orthorhombic LiSi2N3 [Cmc21, No. 36], +2.25% [100]/[001] shear strain by GLLB-SC → computed smallest direct gap 8.561 eV